{"compound": "bare Cu(100)", "system": "surface Cu atom (bonded to 8 Cu, and to O of the adsorbate; 0.1 Å above the adsorbate-free surface's top heavy atom; one of 2 alike) beside intact adsorbed hexafluoroacetylacetone (enol), coverage 0.99 per nm²", "method": "r2SCAN ΔSCF on r2SCAN+rVV10 geometries", "remark": "its lab check passed, but had no case like this", "Cu 2p3/2 binding energy (referenced to the Fermi level, calibrated to one measured line) [eV]": 932.33, "Cu 2p3/2 chemical shift referenced to the substrate's own Cu 2p3/2 line [eV]": -0.47, "Cu 2p3/2 initial-state shift vs. the substrate line [eV]": -0.62, "core-hole screening contribution to the Cu 2p3/2 BE shift relative to the substrate signal [eV]": 0.15}